| formula | symmetry | method | result |
|---|---|---|---|
| Hf2ZrTiO8 | Pmm2 | RPBE | theoretical band gap 2.77 eV |
| FeLiK2F6 | P-3m1 | AM05 | largest on-site spin moment 4.106 Bohr magnetons |